DFT results

Task: estimate the PET-MAD-S 1.6 (machine-learned potential) result for Mg₂Pt₃Pd₈ (P1̄).
Answer: bulk modulus B 158 GPa

Q: What does r2SCAN+rVV10 give for Sn substituting for Sc in Sc6MoO12 (R-3) (1 in 18) (remark: doubtful: it includes the strain energy of another functional's geometry)?
A: The substitution energy E_sub is 5.65 eV.

Task: estimate the GGA-PBEsol result for CuGaAl (P4/nmm).
Answer: bulk modulus B 99 GPa

Task: estimate the r²SCAN result for a neutral Se vacancy defect (VSe) (site 2 of 3) in a sheet of HfSnSSe₃ (24-atom host supercell).
Answer: EA 5.02 eV

Task: estimate the HSE result for Co₃AuN (Pm3̄m).
Answer: density of states within about 0.4 eV of the Fermi energy 0.234 states/eV per atom, spin polarisation of the electronic states near the Fermi level -53.52 % and maximum atom-resolved spin moment 1.854 μB

Task: estimate the r²SCAN result for a (10-10) film of K₂AlF₆ (slab thickness of about 10 Å, surface indexed in the ordered cell).
Answer: density of states within about 0.2 eV of the Fermi energy 1.490 states/eV per atom

Task: estimate the HSE result for V₆Mo (C2/m) (remark: doubtful: it includes the strain energy of another functional's geometry).
Answer: formation enthalpy -0.05 eV per atom

Task: estimate the SG4 result for Ca2AgN (Cmcm).
Answer: calculated band gap Eg 0.00 eV

Q: What does GGA-PBEsol give for AuSn(110) (P4/mmm) (d_slab = 9.7 Å) (remark: doubtful)?
A: The density of states within about 0.2 eV of the Fermi energy is 0.394 states/eV per atom.

Q: What does r2SCAN+rVV10 give for a neutral Pd vacancy defect (VPd) in CoPdSi (P4/nmm) (24-atom host supercell)?
A: The density of states within about 0.4 eV of the Fermi energy is 0.832 states/eV per atom.

Q: What does TASK give for Mg₃V₂O₈(0001) (R3̄m) (d_slab = 9.1 Å)?
A: The EA is 5.17 eV.

Q: What does r²SCAN give for Mn at the Ag position (MnAg) in RbKAg₂Te₂ (P3̄m1) (1 in every 8 substituted)?
A: The substitution energy E_sub is 0.88 eV.

Q: What does SevenNet-l3i5+D3(BJ) (machine-learned potential) give for Ba at the Sc position (BaSc) in ScAlO₃ perovskite (1 in every 8 substituted)?
A: The substitution energy E_sub is 5.49 eV.

Q: What does GGA-PBEsol give for V3NbCo2 (P4/mmm)?
A: The unit-cell edge length a is 2.999 angstrom, the lattice parameter c is 8.546 angstrom, the calculated density is 7.853 g/cm³, the nearest-neighbor distance averaged over all atoms is 2.532 angstrom and the average distance from V to its 14 nearest neighbors is 2.725 angstrom.

Q: What does r²SCAN give for Au₇Ag₅ (C2/m)?
A: The density of states within about 0.4 eV of the Fermi energy is 0.258 states/eV per atom.

Task: estimate the r2SCAN+rVV10 result for Cu at the Fe position (CuFe) in LiLa₂FeO₆ (R3̄) (1 in every 4 substituted) (remark: not the ground state).
Answer: net spin magnetic moment per cell 9 μB and maximum atom-resolved spin moment 2.445 μB

Q: What does r²SCAN give for a neutral C vacancy in TiVInC (P63mc) (32-atom cell)?
A: The avg. 1NN radial relaxation around the defect (+ outward, − inward) is 0.035 angstrom and the maximum host-atom displacement is 0.041 angstrom.

Task: estimate the r²SCAN result for a neutral Pt vacancy in Nb6PtGe (Pm-3) (32-atom cell).
Answer: density of states within about 0.4 eV of the Fermi energy 1.104 states/eV per atom

Task: estimate the HSE result for HgZn₂SSe₂ (Cm).
Answer: unit-cell edge length a 13.51 angstrom, b-axis length 4.051 angstrom, lattice parameter c 5.781 angstrom, calculated density 6.041 g/cm³, nearest-neighbor distance averaged over all atoms 2.431 angstrom and interaxial angle β in the conventional cell 115.1 °

Q: What does vdW-DF3-opt2 give for the (100) surface of ZrTaSi (P4/nmm) (5.7 Å film) (remark: doubtful: it includes the strain energy of another functional's geometry)?
A: The E_surf is 2.66 J/m^2.

Task: estimate the HSEsol result for ZrRh₂(100) (Pnma) (d_slab = 11.1 Å).
Answer: calculated band gap Eg 0.00 eV

Q: What does GGA-PBEsol give for Hf₆FeAs₂ (P6̄2m)?
A: The formation enthalpy is -0.68 eV per atom.

Q: What does HSE give for SrGe₂ (Pnma)?
A: The calculated largest energy gap near the Fermi level is 0.804 eV and the calculated electronic gap between occupied and empty levels is 0.804 eV.

Q: What does GGA-PBEsol give for In at the Sn position (InSn) (site 3 of 3) in ScMn₆Sn₆ (P6/mmm) (1 in every 18 substituted) (remark: doubtful: the average over energy may be far from the value at the Fermi level itself, and can even change the other way)?
A: The density of states within about 0.4 eV of the Fermi energy is 0.618 states/eV per atom and the spin polarisation of the electronic states near the Fermi level is -8.70 %.